We ran r²SCAN+rVV10 on Sr3TaF11 [Cmce] and found that its average volume per atom is 13.9 Å^3/atom.
We ran DFT-r2SCAN on TiRu2Ga2 [I4/mmm] and found that its average volume per atom is 14.1 Å^3/atom.
We ran DFT-r2SCAN on MgAlSbTe [Pca21] and found that its ion-clamped dielectric constant (r²SCAN) is 7.18.
We ran r²SCAN+rVV10 on BeWO4 [I-4] and found that its total magnetic moment per atom is 0.00 μB per atom.